Ga vacancy with added 2 H near the interface of amorphous SiO2 on amorphous InGaZnO4 (model 2), 2.4 Å into the amorphous InGaZnO4 from interface 1 by r²SCAN (remark: one site in one model; the defect moves or rebonds away from this site; includes a wider rearrangement of the stack; not checked against measurements) -> binding energy of 2 H atoms relative to separate interstitials 5.0 Å into amorphous InGaZnO4 (positive if bound), Fermi level at the amorphous InGaZnO4 conduction-band edge 2.29 eV